First-principles data

Within RPBE//r2SCAN+rVV10, the etch step (*Si)2(*SiI)SiI + I(g) → (*Si)2SiI2 + *SiI• (I• breaking the Si-Si dimer bond) on Si(100)-(2×1) passivated with one I per dimer atom (two per dimer) (1.18 nm² surface cell) (remark: not checked against measurements; includes the strain of a crowded layer; without the halogen atom's spin-orbit coupling) is found to have an adsorption energy E_ads prior to reaction, with negative values for exothermic adsorption of -0.24 eV.
The etch step (*O)2SiF2 + H(g) → (*O)SiHF2 + *O• (H• breaking the Si-O back bond, from the Si side; once the site has reacted with 1 HF) on silanol-terminated alpha-cristobalite SiO2 (101) surface, 4.9 OH nm⁻², all single silanols (1.63 nm² surface cell) was studied in HSE06-D3(BJ)//r2SCAN+rVV10 with a CCSD(T) cluster correction (remark: not checked against measurements), where its adsorption energy E_ads prior to reaction, with negative values for exothermic adsorption equals -0.03 eV and its reaction energy relative to the separated reactants equals 1.96 eV.